{"compound": "Co₂GeSi(100) surface", "space_group": "P2₁, no. 4", "system": "4.5 Å thick film", "method": "PBE", "remark": "doubtful: it includes the strain energy of another functional's geometry", "surface energy γ [J/m²]": 1.39}